{"compound": "Mg1 O1", "system": "S substitutional on O, charge +1, spin 1/2, about D2h symmetry, nucleus: O with 6 Mg at 2.11 to 2.18 Å, 2.92 Å from the atom with the most spin, mean of 2 alike", "method": "r2SCAN on HSE06 geometries", "C_Q(¹⁷O) [MHz]": -2.09, "Voronoi spin population of the atom [electrons]": 0.132}
{"compound": "α-cristobalite SiO2(101) slab terminated by 2.4 Me3SiO and 2.4 OH groups per nm² of surface", "system": "C atom (in a molecule with no bond to the surface; bonded to 3 H and N; one of 4 alike) of intact adsorbed Mo(NtBu)2(NMe2)2, surface coverage 0.61 nm⁻²", "method": "HSE06 ΔSCF on r2SCAN+rVV10 geometries", "remark": "its lab check passed, but had no case like this; one of several forms of this termination", "C 1s core ionization energy (relative to the vacuum level of the surface with no adsorbate, calibrated using one experimental peak) [eV]": 289.93}
{"compound": "[Hg(C2H7NO)(OH)]⁺(aq)", "system": "distorted T-shaped, singlet, ligand bound by 1 alcohol OH and 1 amine N, protonated at coordinated alcohol O; ligand, in any protonation state: ethanolamine", "method": "ωB97M-V/SMD//B3LYP-D4 with no outer waters", "Hg–N(amine) Wiberg bond index": 0.39, "Hg–OH Wiberg bond index": 0.47}
{"compound": "reaction Al(C2H5)2(Cp)* → Al(C2H5)2* + (Cp)* on Al/Cu-terminated θ-CuAl2(101)", "method": "rev-vdW-DF2", "Al-C bond length in the transition state (breaking bond) [Å]": 3.15, "magnitude of the TS imaginary frequency with the slab atoms held fixed [cm⁻¹]": 85, "total net Bader charge of the adsorbed species in the TS geometry [e]": -0.39, "ZPE correction to E_a,fwd [eV]": 0.01}
{"compound": "p(2×2)-reconstructed Si(100) slab (initially adsorbate-free, tilted dimers) with HCl added at an areal density of 6.8 nm⁻²", "system": "recoil ejection of Cl from the surface, 1.18 nm² slab at 0 K, outermost Cl launched along the outward normal, 1 bond to substrate Si", "method": "r²SCAN", "remark": "Bader's method divides the host's own bonds unreliably", "pre-recoil average Bader net charge of the silicon atoms bonded to it [e]": 1.89}
{"compound": "gallium zinc oxide (amorphous, 1 Ga per 5 Zn)", "system": "O atom (bonded to 4 Zn; 3.71 Å from the defect) at interstitial H (charge +1; as a hydroxyl; nearest metals Zn at 2.5 Å, Zn at 2.6 Å, Zn at 2.6 Å, Zn at 2.7 Å and Zn at 2.7 Å)", "method": "r²SCAN", "remark": "such values missed their lab check; a learned potential made the glass; includes a lasting rearrangement of the glass; the sign means little, as η is near 1", "C_Q (e²qQ/h) of ¹⁷O [MHz]": -1.46, "asymmetry parameter of the nuclear quadrupole interaction": 0.99}
{"compound": "Ga1 N1", "system": "Zn substitutional on Ga adjacent to an In substitutional on Ga, charge -1, atom: N with 2 Ga at 1.89 Å, 1 Zn at 2.00 Å and 1 In at 2.08 Å, 2.0 Å from the defect", "method": "r2SCAN ΔSCF", "remark": "such values missed their lab check", "N 1s core-level shift relative to the perfect crystal [eV]": -1.03, "initial-state N 1s binding-energy shift with respect to the pristine crystal [eV]": -0.97, "screening contribution to the N 1s binding-energy shift with respect to the pristine crystal [eV]": -0.06}
{"compound": "Sc-doped m-ZrO2 (P21/c), 12.5 cat% Sc, with 3.12% compensating O vacancies", "system": "film constrained in plane to the (001) net of the polar phase, biaxially strained by 0%, own lowest-energy orientation, alloy modeled by one Zr28Sc4O62 SQS", "method": "r2SCAN+rVV10", "ρ [g cm⁻³]": 5.573, "effective IR-active phonon frequency [cm⁻¹]": 354}
{"compound": "pre-reactive complex of the abstraction Nb(CH3)3Cl2 + Cl → Nb(CH2)(CH3)2Cl2 + HCl in the gas phase", "system": "spin multiplicity 2", "method": "PBE0-D3(BJ)//ωB97X-D3(BJ)", "remark": "not checked against measurements", "H(298 K) − ΣH(free reactants, 298 K) [kJ/mol]": -47.6}
{"compound": "gaseous VCl3I", "system": "name: trichloroiodovanadium", "method": "G0W0@ωB97X-D3(BJ)//ωB97X-D3(BJ)", "remark": "not checked against measurements", "vertical ionization energy from occupied level 7 (counted from the HOMO, degenerate levels as one) [eV]": 12.9, "vertical ionization energy from occupied level 8 (counted from the HOMO, degenerate levels as one) [eV]": 13.2, "vertical ionization energy from occupied level 9 (counted from the HOMO, degenerate levels as one) [eV]": 13.2, "vertical ionization energy from occupied level 10 (counted from the HOMO, degenerate levels as one) [eV]": 13.3, "vertical ionization energy from occupied level 11 (counted from the HOMO, degenerate levels as one) [eV]": 13.6, "vertical ionization energy from occupied level 12 (counted from the HOMO, degenerate levels as one) [eV]": 13.6}
{"compound": "AlI3 adsorbed on Al/Sc-terminated Al3Sc(111) precovered with 2.5 Me-amd per nm²", "system": "2.03 nm² cell, Me-amd: N,N'-dimethylacetamidinate", "method": "r2SCAN+rVV10//rev-vdW-DF2", "remark": "the same calculation in rev-vdW-DF2 missed its lab check on clean surfaces; an adsorbed state may be short-lived; it may split as it lands; the clean surface's cell may differ in width", "ΔE_ads relative to the clean surface (positive = weaker adsorption) [eV]": 0.42}
{"compound": "the aqueous cleavage of the Ge-H bond of GeH2(GeH3)-H (a cluster model of germanium) by acid hydrolysis with H3O⁺", "system": "3 further explicit waters, etchant at 1 mol/L, direct path with no adduct", "method": "ωB97M-V/C-PCM//B3LYP-D4", "remark": "this method missed its lab check; ωB97M-V's barriers for Ge and SiGe are far above those from measured etch rates", "Gibbs free energy of activation ΔG‡ at 25 °C for the greatest climb from the reactants or any previously reached minimum [kJ/mol]": 151.0, "log10 of the Eyring rate constant per bond (s⁻¹) at 25 °C and 1 M etchant": -13.7}